{"compound": "Sc4Ru3Ga", "space_group": "R-3m, rhombohedral", "method": "DFT-r2SCAN", "formation energy [eV/atom]": -0.65}
{"compound": "Rb7Na4La4AuF24", "space_group": "P1", "system": "no spin", "method": "r2SCAN+U", "formation energy [eV/atom]": -3.39}
{"compound": "Mn11Pb8", "space_group": "Pnma, orthorhombic", "method": "DFT-r2SCAN", "formation energy [eV/atom]": 0.18}
{"compound": "TmAuW2O8", "space_group": "Pmmn, orthorhombic", "system": "ISPIN = 1", "method": "DFT-HSE06", "formation energy [eV/atom]": -2.20}
{"compound": "Nb5Te", "space_group": "Cmmm, orthorhombic", "method": "r2SCAN+rVV10", "formation energy [eV/atom]": -0.12}
{"compound": "Ca2BiMnO6", "space_group": "Cmc2_1, orthorhombic", "method": "DFT-r2SCAN", "formation energy [eV/atom]": -2.33}
{"compound": "AgGaSnSe4", "space_group": "I-4", "method": "r2SCAN+rVV10", "formation energy [eV/atom]": -0.47}
{"compound": "La4Mg", "space_group": "I4/mmm, tetragonal", "method": "optB86b-vdW", "formation energy [eV/atom]": -0.02}
{"compound": "Zr2Zn", "space_group": "I4/mmm", "method": "r2SCAN+rVV10", "formation energy [eV/atom]": -0.20}
{"compound": "Sr6Cu3N5", "space_group": "P4_2mc, tetragonal", "method": "r2SCANh", "formation energy [eV/atom]": -0.60}
{"compound": "Zr5Sb3", "space_group": "P6_3/mcm, hexagonal", "method": "DFT-r2SCAN", "formation energy [eV/atom]": -0.77}
{"compound": "ThFe2Si2", "space_group": "I4/mmm, tetragonal", "method": "DFT-r2SCAN", "formation energy [eV/atom]": -0.54}
{"compound": "Y3SiO", "space_group": "Pnma", "method": "DFT-r2SCAN", "formation energy [eV/atom]": -1.63}
{"compound": "Ba3SrHfO6", "space_group": "R-3c, rhombohedral", "method": "HSEsol", "formation energy [eV/atom]": -3.09}
{"compound": "Cu6Al5", "space_group": "Cmmm, orthorhombic", "method": "DFT-r2SCAN", "formation energy [eV/atom]": -0.15}
{"compound": "Cu2TaPdTe4", "space_group": "P-42m, tetragonal", "method": "r2SCAN+rVV10", "formation energy [eV/atom]": -0.28}
{"compound": "ScPd15Cu4", "space_group": "P4/mmm", "method": "revTPSS", "formation energy [eV/atom]": -0.21}
{"compound": "LiInO2", "space_group": "R-3m, rhombohedral", "method": "r2SCAN+rVV10", "formation energy [eV/atom]": -1.99}
{"compound": "LiSnP", "space_group": "P6_3mc, hexagonal", "method": "r2SCAN+rVV10", "formation energy [eV/atom]": -0.37}
{"compound": "RbPrB12Cl", "space_group": "Imm2, orthorhombic", "system": "ISPIN = 1", "method": "DFT-r2SCAN", "formation energy [eV/atom]": -0.12}
{"compound": "NaNbS2", "space_group": "P6_3/mmc, hexagonal", "method": "DFT-r2SCAN", "formation energy [eV/atom]": -1.43}
{"compound": "CsBO2", "space_group": "R-3c", "method": "DFT-r2SCAN", "formation energy [eV/atom]": -2.43, "measured": "formation enthalpy = -976.8 kJ/mol, or -2.531 eV/atom (298.15 K, solution calorimetry)"}
{"compound": "6H-Ba3ZnSb2O9", "method": "DFT-r2SCAN", "formation energy [eV/atom]": -2.32}
{"compound": "NaCu4Al8", "space_group": "I4/mmm, tetragonal", "system": "ISPIN = 1", "method": "DFT-r2SCAN", "formation energy [eV/atom]": -0.18}